| Crystal | System | Functional | Remark | (0/-1) charge transition level above the VBM of 4H-SiC [eV] | (-1/-2) charge transition level above the VBM of 4H-SiC [eV] |
|---|---|---|---|---|---|
| a C vacancy near the interface of nitrided SiO2 on the polar faces of 4H-SiC | 3.8 Å into the 4H-SiC from interface 1, the Si face, (0001), of 4H-SiC against nitrided SiO2 | HISS | one site in one model; a metastable level in HSE06; the same calculation in HSE06 missed its lab check | 3.11 | 2.85 |